Computed values

compound, system, functional, remark, result
gallium arsenide, "(Ga_As–V_As) defect complex, charge -1, atom: Ga with 3 As at 2.39 to 2.40 Å, 2.9 Å from the defect", r2SCAN ΔSCF, "such values missed their lab check, which had only other elements; one k-point can split like atoms by about 0.3 eV", "initial-state component of the gallium 2p XPS chemical shift, referenced to the defect-free host 0.42 eV"
SiO₂/GaN(11̄00), Ga atom (bonded to 1 H at 1.54 Å and 3 N at 1.97 to 2.01 Å; bonded to the added H; 0.7 Å into the GaN from the interface) at an N vacancy with added 2 H (charge 0; spin moment 1 μB; 0.3 Å into the amorphous SiO2 from the interface) in a stack, PBEsol ΔSCF on HSE06 geometries, atoms' shifts narrowly missed their lab check; one small model of the interface; atoms move off their sites; a lower structure may be missing, initial-state term of ΔEB(Ga 2p) relative to the same atom in the defect-free model -0.13 eV; core-hole screening contribution to the Ga 2p shift with respect to the same atom in the absence of the defect -0.21 eV